Calculated properties

We ran PBEsol on a neutral O interstitial in Ba2TiRuO6 in P4/mmm (30-atom cell) (remark: doubtful) and found that its spin polarisation in the vicinity of the Fermi level is -0.17 %.